Computed values

At the HSE06 level, a neutral arsenic-on-gallium antisite (AsGa) (next to 6 Sb) in In4Ga3As2Sb5 in #1 (28-atom supercell, referenced to the pure elements) (remark: doubtful: it includes the strain energy of another functional's geometry) shows a ΔE_f of 0.19 eV.

At the HSE06 level, BaAlAsPO8 in #156 (remark: doubtful: the cell and its end members may not have kept one structure) shows a ΔE_mix vs. P-3m1 BaAlP2O8 and P-3m1 BaAlAs2O8 of 11.59 meV per atom.

At the HSEsol level, the (110) surface of Y4TaN5 in I4 (15.8 Å film) shows a workfunction of 2.61 eV.

According to r2SCAN, Rh substituting for Ir in YIrAsO in P4/nmm (1 in 8) has a length of lattice vector a of 4.004 Å, a cell parameter along the c axis of 8.154 Å, an average bond length at the dopant site (4 nearest neighbors) of 2.450 Å and a relative change in volume per atom of -0.047 %.

At the r2SCAN+SOC level, Mg5La2Y in #139 (remark: doubtful: it includes the strain energy of another functional's geometry) shows a ΔE_f of -0.10 eV/atom.

At the HSE06+D3(BJ) level, titanium tritelluride in #2 shows a computed energy band gap of 0.00 eV.

At the PET-OMat-S (machine-learned potential) level, Zr4InSiC2 in P-6m2 shows a mean atomic volume of 17.4 Å³ per atom.

According to r2SCAN, Y2Ir3NiAl4 in #115 has an average DOS within approximately ±0.4 eV of the Fermi level of 0.517 states/eV per atom.